Calculated properties

r²SCAN-D4//ωB97X-D3(BJ) predicts that the gas-phase dissociative electron attachment e⁻ + SiCl2(OtBu) → SiCl(OtBu)⁻ + Cl (remark: not checked against measurements) has a thermochemical onset at 0 K of 2.49 eV. B2GP-PLYP-D3(BJ)//ωB97X-D3(BJ) gives gas-phase negative ion formation via e⁻ + MnH(CO)3 → Mn(CO)3 + H⁻ (remark: not checked against measurements; a ground state's spin is unsure; spin-contaminated) a thermochemical onset at 0 K of 2.15 eV. B2GP-PLYP-D3(BJ)//ωB97X-D3(BJ) gives the CF2Br⁺ + H + 2e⁻ channel in electron ionization of gaseous CHF2Br (remark: this method's mean absolute error is over its lab check's limit) a thermochemical onset at 0 K of 12.54 eV. ωB97M-V//ωB97X-D3(BJ) gives the gas-phase dissociative ionization e⁻ + Se(SiMe3)Cl → SeCl⁺ + SiMe3 + 2 e⁻ (remark: not checked against measurements) a thermochemical onset at 0 K of 12.75 eV. ωB97M-V//ωB97X-D3(BJ) predicts that the gas-phase dissociative ionization e⁻ + AlH2(NEtMe) → AlH(NEtMe)⁺ + H + 2 e⁻ (remark: not checked against measurements) has a thermochemical onset at 0 K of 9.81 eV. B2GP-PLYP-D3(BJ)//ωB97X-D3(BJ) gives the gas-phase EI fragmentation pathway VCl2 + e⁻ → VCl + Cl⁺ + 2e⁻ (remark: not checked against measurements) a thermochemical onset at 0 K of 17.68 eV. ωB97M-V//ωB97X-D3(BJ) predicts that the gas-phase dissociative electron attachment e⁻ + BMe2(NEt2) → BMe(NEt2)⁻ + CH3 (remark: not checked against measurements) has a thermochemical onset at 0 K of 4.51 eV. B2GP-PLYP-D3(BJ)//ωB97X-D3(BJ) predicts that the gas-phase dissociative ionization e⁻ + TeH(NMe2) → TeH + NMe2⁺ + 2 e⁻ (remark: not checked against measurements; a ground state's spin is unsure; the ion is taken intact, though it has a lower isomer) has a thermochemical onset at 0 K of 10.48 eV.